Q: What does transition-state theory on ωB97M-V//PBE0-D3(BJ) with Lindemann falloff give for the gas-phase reaction Sc(Me-amd)3 → Sc(CH3NC(CH3)NCH2)(Me-amd) + HMe-amd (HMe-amd: N,N'-dimethylacetamidine, Me-amd: N,N'-dimethylacetamidinate) (remark: this method missed its lab check on main-group rates; the saddle lies below the separated products; a bond opens before this saddle, over an unknown barrier)?
A: The upper-limit log10 k (k in s⁻¹) at 300 °C with 100 Pa of N₂ as bath gas is -8.3.

Task: estimate the result of a collision-limit estimate on ωB97M-V//PBE0-D3(BJ) with Lindemann falloff for the gas-phase reaction CH3CH2NCH2 → CH2NCH2 + CH3 (remark: not checked against measurements).
Answer: upper-limit log10 k (k in s⁻¹) at 300 °C with 100 Pa of N₂ as bath gas -11.4